Computed values

Q: What does PET-OMat-S (machine-learned potential) give for Ta2W2Mo3 [C2/m] ((001) in-plane biaxial strain of -2.4%)?
A: The average volume per atom is 16 Å³/atom.